Within r²SCAN+rVV10//rev-vdW-DF2, the reaction CH3O* → HCHO* + H* on Ru(10-15) (remark: not checked against measurements) is found to have a reaction energy at infinite separation of the adsorbed species of -0.16 eV. the aqueous cleavage of the Si-N bond of Si(NH2)3-NH2 (a cluster model of silicon nitride) by HF2⁻ (3 further explicit waters, etchant at 1 mol/L, associative path) was studied in ωB97M-V/SMD//B3LYP-D4 (remark: this method missed its lab check), where its Eel(reactant complex) − Eel(separated reactants) equals -54.2 kJ mol⁻¹, its Eel(TS1, Si-F formation) − Eel(separated reactants) equals -40.7 kJ mol⁻¹, its ΔEel (separated reactants → INT1 adduct) equals -104.7 kJ mol⁻¹, its relative electronic energy of the second intermediate (adduct, separated reactants set to zero) equals -106.0 kJ mol⁻¹, its electronic energy of the second transition state (Si–N bond breaking) with respect to the isolated reactants equals -75.9 kJ mol⁻¹ and its Eel(product complex) − Eel(separated reactants) equals -144.8 kJ mol⁻¹. Within r²SCAN+rVV10, Br* on β-Si3N4(0001) covered with 6.0 NH2 and 6.0 NH per nm² (coverage of 0.67 × 10¹⁴ cm⁻²) (remark: not checked against measurements; a self-trapped state could be lower; the gap nearly closes, so it's sensitive to the cell and method) is found to have an adsorption energy E_ads (negative = exothermic) of -1.02 eV and an adsorption energy with respect to 1/2 Br2(g) of 0.15 eV. An O atom (bonded to 3 In and 1 Zn; 2.80 Å from the defect) at an O vacancy holding two H (charge +2; as one H on metal and a hydroxyl; the missing O was bonded to 3 In; nearest metals In at 1.8 Å, In at 2.5 Å, In at 2.7 Å, Zn at 3.3 Å and In at 3.5 Å) in amorphous indium gallium zinc oxide with an atomic ratio of In:Ga:Zn = 3:1:1 was studied in r²SCAN (remark: not checked against measurements; a learned potential made the glass; without the cell's charged background, about 0.2 eV higher per unit of positive charge; with the core hole its sign may differ), where its O 1s BE shift (initial state only) vs. mean O BE of the defect-free film equals -0.11 eV and its initial-state chemical shift of the O 1s XPS binding energy from the same atom's defect-free value equals -0.04 eV. the gas-phase reaction In(dmap)3 + H2O → In(OH)(dmap)2 + Hdmap (dmap: 1-dimethylamino-2-propoxo) was studied in r²SCAN-D4//PBE0-D3(BJ) (remark: not checked against measurements; the saddle lies below the separated products; the reactants first form a complex; the barrier from the reactants' complex may be much higher), where its Δ‡H (one step, 298 K, from separated reactants) equals -29.3 kJ mol⁻¹. the gas-phase reaction Hf(N(CH3)2)3Cp + cyclo[OSiH2OSiH2] → Hf(OSiH2OSiH2N(CH3)2)(N(CH3)2)2Cp (second reactant: a molecular model of a siloxane ring of two Si; surface modeled: silica) was studied in ωB97X-D3(BJ), where its partial charge on the product's hafnium atom (Hirshfeld scheme) equals 0.66 e and its product Hirshfeld net charge on the reaction-site Si equals 0.42 e. Ga-site Pb (Pb_Ga) in GaN (gallium nitride) (μ_tot(q = 0) = 1 μB, μ_tot(q = -1) = 0 μB) was studied in r²SCAN (remark: one charge would lose its carrier to a band; such energies were too low in their lab check), where its vertical optical transition energy for electron ionization at q = -1 equals 0.44 eV and its vertical optical emission energy, defect to valence band, charge -1 before capture equals 1.92 eV. An N atom (bonded to 3 Si, and to Si of the surface) of intact adsorbed trisilylamine on clean Si-Co-Si trilayer-terminated CoSi2(111) (coverage 0.91 × 10¹⁴ cm⁻²) was studied in RPBE ΔSCF on r²SCAN+rVV10 geometries (remark: not checked against measurements; at best metastable, as a reacted form is lower), where its nitrogen 1s core-electron binding energy shift (ΔCEBE) from N bonded to 3 Si in gaseous SiH3(NSi2H6), after addition of the work function of the surface without adsorbate equals -0.12 eV.